First-principles data

CaNiO4Pt in No. 74; r2SCAN+U; average volume per atom: 12.4 Å^3/atom
MgO10Ti5 in No. 11; r2SCAN+U; average volume per atom: 11.6 Å^3/atom
Au2La2Si3 in No. 63; r2SCAN meta-GGA; average volume per atom: 21.2 Å^3/atom
S2Tb in No. 129; r2SCAN meta-GGA; average volume per atom: 19.9 Å^3/atom
AlHfZr6 in No. 123; r2SCAN meta-GGA; average volume per atom: 22.1 Å^3/atom
IrMg4PtSi2 in No. 187; r2SCAN meta-GGA; average volume per atom: 16.7 Å^3/atom
Au5Ca in No. 216; r2SCAN meta-GGA; average volume per atom: 19.7 Å^3/atom
Ba2PtRh in No. 160; r2SCAN+rVV10; average volume per atom: 36.3 Å^3/atom